At the r²SCAN+D3(BJ) level, a 2D form of 1T-tantalum disulphide (1L nanosheet) shows a cleavage energy of 0.47 J m-2.
At the PBE+D3(BJ) level, a 2D form of PtSn2SSe5 (#8) (number of layers: 2) shows a cleavage energy of 0.38 J m-2.
According to PET-MAD-S 1.6+D3(BJ) (machine-learned potential), a 2D form of Sn2S3Se (#8) (number of layers: 2) has a cleavage energy of 0.31 J m-2.
At the r²SCAN+D3(BJ) level, a sheet of VMoO5 (P4/n) (1 layer) shows a cleavage energy of 0.69 J m-2.
According to LDA, a 2D form of SnZnSe2 (tin zinc selenide) (#160) (number of layers: 2) has a cleavage energy of 0.28 J m-2.
According to PBE+D3(BJ), a 2D form of GaAlTe2 (gallium aluminum telluride) (#156) (1L nanosheet) has a cleavage energy of 0.30 J m-2.
At the PBE+D3(BJ) level, a sheet of NbWSe4 (C2/m) (2 layers) shows a cleavage energy of 0.64 J m-2.
According to r²SCAN+rVV10, a 2D form of brucite-type H2FeO2 (number of layers: 3) has a cleavage energy of 0.72 J m-2.